Simulation summary

When YTa3N6 [P21/m] is calculated with r²SCAN, the crystal density is 10.43 g/cm3, the decomposition energy (negative if stable) is 59 meV/atom and the atomisation energy per atom is 7.02 eV per atom. When CaC2-III [C2/m] is calculated with r²SCAN, the EST (hole) is 0.46 eV and the depth of the in-gap state of the self-trapped hole is 1.11 eV. We ran r²SCAN on tetragonal Pt-Cu-Ga compound Pt₄Cu₃Ga [I4/mmm, tetragonal] and found that its magnetization M is 0.0 μB/atom. When a (210) slab of cubic GaSi₂₃ (gallium silicide) [Pm3̄n, cubic] is calculated with r²SCAN (remark: perhaps lowered by a distortion), the surface formation energy is 1.1 J/m2. We ran r²SCAN on hexagonal Ca₂ThO₃ (calcium thorium oxide) [P6₃/mmc, hexagonal] and found that its magnetization M is 0.0 μB/atom. We ran r2SCANh on trigonal GeSi₁₁C₁₂ [P31m, trigonal] and found that its calculated energy gap including spin-orbit interaction is 3.23 eV, its crystal density is 3.50 g/cm3 and its decomposition energy (negative if stable) is 36 meV/atom. When a (001) slab of monoclinic ZnAl₃GeN₅ [P2₁, monoclinic] is calculated with r²SCAN, the surface formation energy is 2.0 J/m2. We ran HSE06+D3 on orthorhombic Rb₂BaO₂ (rubidium barium oxide) [P2₁2₁2₁, orthorhombic] and found that its magnetization M is 0.0 μB/atom. We ran r²SCAN on a (112̄3) slab of rhombohedral Ca₂AlSbO₆ [R3̄, rhombohedral] and found that its surface formation energy is 1.5 J/m2. We ran r²SCAN on tetragonal YTiSi (yttrium titanium silicide) [P4/nmm, tetragonal] and found that its elastic shear modulus is 61 GPa and its modulus of elasticity is 151 GPa. When a (001) slab of monoclinic W₄BeB₄ (tungsten beryllium boride) [C2/m, monoclinic] is calculated with r²SCAN, the WF is 4.5 eV. We ran r²SCAN on tetragonal AgCuAl₂S₄ (silver copper aluminum sulfide) [I4̄, tetragonal] and found that its crystal density is 3.72 g/cm3, its decomposition energy (negative if stable) is 15 meV/atom and its atomisation energy per atom is 4.15 eV per atom. When interstitial Na in hexagonal BaTiO3 [P63/mmc] is calculated with r2SCAN, against HSE06's band edges, the donor ionisation energy (EC − ED) is 0.08 eV and the ionization energy of the deepest defect level, measured from the nearer band edge is 0.08 eV. When RaAg2GeS4 [I222] is calculated with a search for surface states (r2SCAN) (remark: may differ on a face or cut of like energy), the calculated part of the energy gap Eg taken up by surface states is 0.00 eV, the calculated energy by which filled surface states extend into the bandgap is 0.00 eV and the calculated extension of empty surface states into the gap from the conduction band edge is 0.00 eV. We ran r²SCAN on a (130) slab of orthorhombic Ca₉As₂Se₆ [Cmcm, orthorhombic] and found that its IP is 4.0 eV. We ran r²SCAN on a (21̄1̄2) slab of trigonal CdSe₃I₂ [P3̄, trigonal] (remark: perhaps lowered by a distortion) and found that its surface formation energy is 0.1 J/m2. We ran r2SCAN+rVV10 on a (100) slab of triclinic As₁₅Te₂S₁₆Br₁₅ [P1, triclinic] and found that its surface formation energy is 0.2 J/m2. We ran r²SCAN on spinel magnesium indium oxide [Fd3̄m, cubic] and found that its magnetization M is 0.0 μB/atom. When monoclinic WMoO₆ (tungsten molybdenum oxide) [P2₁/c, monoclinic] is calculated with HSE06, the calculated E_gap is 2.6 eV. We ran r2SCAN+U on NiC2O4 [P21/c] and found that its crystal density is 3.54 g/cm3 and its decomposition energy (negative if stable) is 88 meV/atom. When InAlS2 [P63mc] is calculated with r2SCAN+rVV10, the elastic shear modulus is 20 GPa and the modulus of elasticity is 51 GPa. We ran r²SCAN on triclinic Nb₃V₇O₂₀ (niobium vanadium oxide) [P1, triclinic] (remark: the magnetic order is undecided) and found that its largest atomic magnetic moment is 1.33 Bohr magnetons, its net magnetization is 0.37 T, its spin polarization ratio at the Fermi energy (absolute value) is 100 % and its energy of the lowest non-ferromagnetic order relative to the ferromagnetic state is 3 meV per magnetic atom. When orthorhombic Cs₂SrBr₄ (cesium strontium bromide) [Cmce, orthorhombic] is calculated with r²SCAN, the magnetization M is 0.0 μB/atom. We ran r2SCAN+rVV10 on a (110) slab of orthorhombic CdSiAsP [I2₁2₁2₁, orthorhombic] and found that its surface formation energy is 0.8 J/m2.